Computed values

Compound  Symmetry  System  Functional  Remark  Shortest bond length of Sn at the dislocation core in the +1 charge state [Å]  Löwdin atomic charge of Sn at the dislocation core (defect charge state +1) [e]  Distance r from the core center, most stable site, charge state +1 [Å]  ΔV/V (Voronoi) of its most favorable site in the clean core (q = +1) [%]
gallium monoarsenide (GaAs)  F-43m  substitutional Sn on the Ga site at the Ga core of a Lomer dislocation, Burgers vector 1/2⟨110⟩, line along ⟨110⟩, glide plane (001), core structure: 5/7 ring, one defect per 16.0 Å of line  r2SCAN  the crystal between the cell's cores is strongly sheared  2.57  0.40  2.0  1.9